Simulation summary

OH-terminated m-HfO2(-111) (terminal OH: 2.3 nm⁻², bridging OH: 2.3 nm⁻²), O atom (in HMoO3; bonded to H and Mo) of the adsorbed product of the step O-MoO2Cl* + H2O → O-MoO2(OH)* + HCl (earlier: MoO2Cl2 binds at O-H and loses Cl as HCl), coverage 0.76 per nm² by r²SCAN ΔSCF on r²SCAN+rVV10 geometries (remark: its lab check passed, but had no case like this; the product may have lower forms) => oxygen 1s ionisation energy referred to the adsorbate-free surface's vacuum level after calibration against a single measured line 537.48 eV, O 1s BE shift from the substrate signal 2.27 eV, O 1s core-level shift excluding final-state screening, relative to the same line of the substrate 1.39 eV, O 1s XPS shift due to final-state effects, measured from the substrate's own peak 0.88 eV
non-crystalline SiO2 carrying 4.1 Si-CH3 terminations per nm² of surface, surface O atom (bonded to Si, and to In of the adsorbate; 2.3 Å below the adsorbate-free surface's top heavy atom) beside reacted InMe3 (split into C2H6In (on O) and CH3 (on Si)), coverage 0.69 per nm² by PBEsol ΔSCF on r²SCAN+rVV10 geometries (remark: its lab check passed, but had no case like this; one small patch, and a learned potential made the glass; other products may be lower) => oxygen 1s ionisation energy referred to the adsorbate-free surface's vacuum level after calibration against a single measured line 535.52 eV, O 1s BE shift from the substrate signal -1.78 eV
clean α-Al2O3(0001), surface O atom (bonded to 3 Al, and to Al of the adsorbate; 0.1 Å below the adsorbate-free surface's top heavy atom; one of 3 alike) beside intact adsorbed AlCl3, coverage 0.73 per nm² by r²SCAN ΔSCF on r²SCAN+rVV10 geometries (remark: its lab check passed, but had no case like this) => oxygen 1s ionisation energy referred to the adsorbate-free surface's vacuum level after calibration against a single measured line 536.53 eV, O 1s BE shift from the substrate signal 1.19 eV, O 1s core-level shift excluding final-state screening, relative to the same line of the substrate 0.95 eV, O 1s XPS shift due to final-state effects, measured from the substrate's own peak 0.24 eV
Ru(0001)-(2×2) with 0.25 ML of O in hcp sites, O atom (in O2Ru; bonded to Ru, and to Ru of the surface) of reacted RuO4 (split into O2Ru (on Ru) and 2 × O (on Ru)), coverage 0.99 per nm² by r²SCAN ΔSCF on r²SCAN+rVV10 geometries (remark: its lab check passed, but had no case like this; other products may be lower) => O 1s BE (vs. EF, one-point calibration to experiment) 529.81 eV
Pt(111)/amorphous SiO2/Pt(111) stack, O atom (bonded to 1 Si at 1.62 Å and 2 Pt at 2.15 to 2.23 Å; 1.7 Å into the amorphous SiO2 from the electrode's outer plane) in a stack by r²SCAN ΔSCF (remark: atoms' shifts narrowly missed their lab check; one small model of the interface; the stack has a lower, rebuilt form; the oxide's binding energies are probably too high) => O 1s BE (vs. EF, calibrated to one measured line) 529.84 eV
InGaZnO4 (amorphous, bare surface), O atom (bonded to C, and to Zn of the surface) of intact adsorbed Mo(CO)6, coverage 0.86 per nm² by PBEsol ΔSCF on r²SCAN+rVV10 geometries (remark: its lab check passed, but had no case like this; one small patch, and a learned potential made the glass) => oxygen 1s ionisation energy referred to the adsorbate-free surface's vacuum level after calibration against a single measured line 539.61 eV, O 1s BE shift from the substrate signal 3.52 eV
(2×1)-reconstructed Si(100) surface with each dimer atom capped by one H, O atom (in C10H14IrO4; bonded to C and Ir; one of 4 alike) of the adsorbed product of the step Si-H* + Ir(acac)3 → Si-Ir(acac)2* + Hacac, coverage 0.85 per nm² by r²SCAN ΔSCF on r²SCAN+rVV10 geometries (remark: its lab check passed, but had no case like this; the product may have lower forms; less sure, as electrons probably drifted into a level that the hole pulls down) => oxygen 1s ionisation energy referred to the adsorbate-free surface's vacuum level after calibration against a single measured line 536.86 eV